rock-salt niobium monocarbide in Fm-3m by SCAN => magnetization M 0.00 μ_B/atom